{"formula": "clean AlAs(110)", "case": "band of the As-H stretch of AsH bonded to three Al (one mode per cell) at the reacting site after the step AsH2C(CH3)3(g) → AsHC(CH3)3* + H* (at two bonded surface atoms (bare Al and bare As)), cell covering 1.4 square nanometres", "xc": "GGA-PBEsol", "remark": "the product may have lower forms", "avg. bond length (stretching bonds) [Å]": 1.522}
{"formula": "bare Ru(0001)", "case": "band of the antisymmetric C-H stretch of CH3 bonded to C (2 modes per cell) at the reacting site before the step Et* + H* → C2H6 (earlier: C2H6 dissociates at a bond to H), 1.0 nm² cell", "xc": "r2SCAN+rVV10", "avg. bond length (stretching bonds) [Å]": 1.093, "longitudinal Cartesian force constant between the bonded atoms [eV/Å²]": 30.0}
{"formula": "hydroxylated wurtzite ZnO(10-10), with 3.0 terminal OH, 3.0 bridging OH and 3.0 H2O per nm²", "case": "band of the O-H stretch of OH bonded to Zn (4 modes per cell), 1.3 nm² cell", "xc": "GGA-PBEsol", "avg. bond length (stretching bonds) [Å]": 0.972}
{"formula": "amorphous SiO2 with 4.1 OH per nm²", "case": "band of the antisymmetric Si-O stretch of O bonded to two Si (the higher in wavenumber of 2 such; one mode per cell) at the reacting site after the step O-H* + O-SiH3* → (O)2SiH2* + H2 (earlier: SiH3(NiPr2) binds at O-H and loses NiPr2 as HNiPr2), 1.5 nm² cell", "xc": "r2SCAN+rVV10", "remark": "one small patch, and a learned potential made the glass; the product may have lower forms", "avg. bond length (stretching bonds) [Å]": 1.628, "longitudinal Cartesian force constant between the bonded atoms [eV/Å²]": 25.4, "fraction of the band's vibrational character from the assigned motion [%]": 73}
{"formula": "unpassivated Si(100) reconstructed into asymmetric dimers with p(2×2) periodicity", "case": "band of the Si-Cl stretch of Cl bonded to Si (mixed with the motion of the slab's own bonds; one mode per cell) at the reacting site after the step SiMe3Cl → SiMe3* + Cl*, cell covering 1.2 square nanometres", "xc": "r2SCAN+rVV10", "remark": "the product may have lower forms", "avg. bond length (stretching bonds) [Å]": 2.089, "longitudinal Cartesian force constant between the bonded atoms [eV/Å²]": 12.7}
{"formula": "β-Si3N4(0001) functionalized with NH2 at 6.0/nm² and NH at 6.0/nm²", "case": "band of the antisymmetric N-H stretch of NH2 bonded to Mo (one mode per cell) at the reacting site after the step N-MoCl4* + NH3 → N-MoCl3(NH2)* + HCl (earlier: MoCl5 binds at N-H and loses Cl as HCl; one surface proton had also moved), cell covering 1.5 square nanometres", "xc": "r2SCAN+rVV10", "remark": "the product may have lower forms", "avg. bond length (stretching bonds) [Å]": 1.013, "longitudinal Cartesian force constant between the bonded atoms [eV/Å²]": 41.4}
{"formula": "uncovered (111) face of copper", "case": "band of the S-C stretch of CH2 bonded to C and S (mixed with the skeletal bend at CH2 bonded to C and S; one mode per cell) at the reacting site after the step EtSH → SEt* + H* (EtSH dissociates at a bond to H), cell covering 0.9 square nanometres", "xc": "r2SCAN+rVV10", "remark": "the product may have lower forms", "avg. bond length (stretching bonds) [Å]": 1.855, "longitudinal Cartesian force constant between the bonded atoms [eV/Å²]": 8.2, "fraction of the band's vibrational character from the assigned motion [%]": 56}
{"formula": "(0001)-oriented α-Al2O3 with a hydroxylated surface (15.3 bridging OH sites/nm²)", "case": "band of the O-H stretch of hydrogen-bonded OH bonded to two Al and Mo (the higher in wavenumber of 2 such; one mode per cell) at the reacting site after the step O-H* + MoOCl4 → O-MoOCl3* + HCl, cell covering 1.4 square nanometres", "xc": "r2SCAN+rVV10", "remark": "the product may have lower forms", "avg. bond length (stretching bonds) [Å]": 0.973, "longitudinal Cartesian force constant between the bonded atoms [eV/Å²]": 43.1, "H-bond length d(H···O) [Å]": 1.94}
{"formula": "amorphous Si2N2O with surface NH2 (1.7 nm⁻²), OH (3.4 nm⁻²) and NH (3.4 nm⁻²)", "case": "band of the O-H stretch of OH bonded to Si (the lower in wavenumber of 2 such; one mode per cell), cell covering 1.2 square nanometres", "xc": "r2SCAN+rVV10", "remark": "one small patch, and a learned potential made the glass", "avg. bond length (stretching bonds) [Å]": 0.965, "longitudinal Cartesian force constant between the bonded atoms [eV/Å²]": 48.2}
{"formula": "dimerized Ge(100) slab (2×1 reconstruction, one terminal H per dimer atom)", "case": "band of the Ge-H stretch of GeH bonded to three Ge (3 modes per cell) at the reacting site before the step Ge-H* + MoO2Cl2 → Ge-MoO2Cl* + HCl, cell covering 1.3 square nanometres", "xc": "GGA-PBEsol", "avg. bond length (stretching bonds) [Å]": 1.549}
{"formula": "AlN(10-10) passivated with one NH2 group on every outermost Al and one H atom on every outermost N", "case": "band of the Mo-O stretch of O bonded to Mo (mixed with the bend of NH bonded to Al and Mo; the higher in wavenumber of 2 such; one mode per cell) at the reacting site after the step N-H* + MoO2Cl2 → N-MoO2Cl* + HCl, cell covering 0.9 square nanometres", "xc": "rev-vdW-DF2", "remark": "the product may have lower forms", "avg. bond length (stretching bonds) [Å]": 1.706}
{"formula": "H-passivated Si0.5Ge0.5(100)-2×1 surface with one H atom per dimer atom", "case": "band of the Ge-H stretch of GeH bonded to three Si (mixed with the Ge-H stretch of GeH bonded to Ge and two Si; one mode per cell), cell covering 1.2 square nanometres", "xc": "r2SCAN+rVV10", "remark": "one random arrangement of the alloy", "avg. bond length (stretching bonds) [Å]": 1.539, "longitudinal Cartesian force constant between the bonded atoms [eV/Å²]": 15.0, "fraction of the band's vibrational character from the assigned motion [%]": 72}
{"formula": "4H-SiC(0001), with one OH on each top Si atom", "case": "band of the Si-O stretch of OH bonded to Si (mixed with the motion of the slab's own bonds; the lower in wavenumber of 2 such; 11 modes per cell), 1.0 nm² cell", "xc": "GGA-PBEsol", "remark": "an idealized termination", "avg. bond length (stretching bonds) [Å]": 1.665}
{"formula": "aminated monoclinic HfO2(001), with 3.8 bridging NH2 and 3.8 bridging OH per nm²", "case": "band of the antisymmetric Hf-O stretch of OH bonded to two Hf (mixed with the skeletal bend at Hf bonded to N and six O; 4 modes per cell), cell covering 1.1 square nanometres", "xc": "rev-vdW-DF2", "avg. bond length (stretching bonds) [Å]": 2.150}
{"formula": "fluorinated β-Ga2O3(010), with 2.9 terminal F and 8.7 bridging F per nm²", "case": "band of the antisymmetric Ga-F stretch of F bonded to two Ga (mixed with the skeletal bend at Ga bonded to two F and three O; 4 modes per cell), cell covering 1.4 square nanometres", "xc": "rev-vdW-DF2", "avg. bond length (stretching bonds) [Å]": 1.870}